Compound  Space group  System  Theory  Result
yttrium bismuth selenide YBiSe  P4/nmm  -  r2SCAN+rVV10  net spin moment 0.00 Bohr magnetons per atom
lutetium gold germanide LuAuGe  P6$_3$mc  -  r2SCAN  root-mean-square band velocity at E$_F$ 3.42 10⁵ m/s
lead lanthanum sulfide PbLa$_2$S$_4$  P$\bar{4}$  -  HSE06 with spin-orbit coupling  E$_g$,dir − E$_g$ (HSE06+SOC) 0.26 eV; HSE06 band gap reduction due to spin-orbit coupling 0.34 eV
lithium niobite (NbLiO$_2$)  -  -  r2SCAN  calculated E$_P$ at the smallest direct gap 2.96 eV
matlockite-type CaHBr  -  -  DD-r2SCANH with spin-orbit coupling  energy by which the lowest direct gap exceeds the band gap with the DD-r2SCANH functional 0.00 eV
CaPdIn intermetallic  P$\bar{6}$2m  -  r2SCAN  net spin moment 0.00 Bohr magnetons per atom
lithium bismuth antimonide LiBiSb$_2$  P$\bar{3}$m1  -  r2SCAN  mass density 7.11 g/cc; E$_{compound}$ − E$_{competing}$ phases 137 meV per atom; cohesive energy E$_c$ 2.36 eV/atom; total density of states (TDOS) at E$_F$ 0.43 per eV per atom
NiAs-type TiSe  P6$_3$/mmc  treated as non-magnetic  r2SCAN  calculated bandgap energy 0.00 eV